Computed values

Calculations on GaSbTa$_2$O$_8$ (No. 3) with HSE06 yield a mean bond length at the Sb site for 2-fold coordination of 2.164 angstrom and a mean bond length at the Ga site for 2-fold coordination of 1.925 angstrom. Calculations on BaSr$_3$Mg$_2$SbAs$_3$ (No. 8) with r2SCAN yield a mean bond length at the Sb site for 2-fold coordination of 2.956 angstrom and a mean bond length at the As site for 2-fold coordination of 2.756 angstrom.